1. Si_Al at the Σ5 (210)[001] STGB of CsCl-type RuAl, most stable site, one solute atom per 1.19 nm²: r2SCAN shortest Si-Ru distance from the solute 2.36 Å, shortest Si-Al distance from the solute 2.65 Å, Voronoi volume of the Si solute 12.1 Å³
2. Si replacing Sc at the coincidence interface between Al3Sc(111) and Ru(0001), most stable site, one solute atom per 0.87 nm², matched at 3:13 surface cells, rotated by 16.1°, Ru strained by 2.7% and 2.7%: r2SCAN (remark: an idealized interface, with no sites tried inside the Ru) shortest Si-Ru distance from the solute 2.28 Å, shortest Si-Al distance from the solute 2.47 Å, Bader charge of the Si solute -0.59 e, Voronoi volume of the Si solute 15.2 Å³